Calculations on trigonal InGaAlSb₃ (space group P3m1, #156) with MACE-MPA-0 (machine-learned potential) (remark: without LO-TO splitting) yield a highest zone-center phonon frequency of 287 cm⁻¹.
With PBE, we obtain for monoclinic lithium metatitanate (space group C2/c, #15) (-2.4% biaxial strain in the (001) plane) an energy relative to the unstrained cell of 9.329 meV/atom and a mean in-plane stress, positive in tension of -6.886 GPa.